r2SCAN gives NbCr7 [I4/mmm] (remark: without LO-TO splitting) a top zone-centre optical mode of 339 cm^-1. HSE06 predicts that Ga$_{2}$AlNAs$_{2}$ [No. 156] (remark: without LO-TO splitting) has a top zone-centre optical mode of 596 cm^-1. PET-OMat-S (machine-learned potential) gives Rb$_{2}$NaGaI$_{4}$ [No. 10] (remark: without LO-TO splitting) a top zone-centre optical mode of 113 cm^-1. PET-OMAD-S (machine-learned potential) predicts that Ti2TaMo3 [Cmm2] (remark: without LO-TO splitting) has a top zone-centre optical mode of 241 cm^-1. r2SCAN gives GaAlN2 [P4/nmm] (+4.5% shear strain between [110] and [001]) (remark: without LO-TO splitting) a top zone-centre optical mode of 753 cm^-1. rVV10 predicts that TiMnTe$_{4}$ [No. 164] (at a pressure of 0.5 GPa) (remark: without LO-TO splitting) has a top zone-centre optical mode of 261 cm^-1. PET-OMat-S+D3(BJ) (machine-learned potential) predicts that CuZnGaSe$_{3}$ [No. 8] (remark: without LO-TO splitting) has a top zone-centre optical mode of 262 cm^-1. PET-OMat-S+D3(BJ) (machine-learned potential) gives ZrSn$_{2}$S$_{5}$Se [No. 156] ((0001) biaxial strain, ε = -1.6%) (remark: without LO-TO splitting) a top zone-centre optical mode of 361 cm^-1.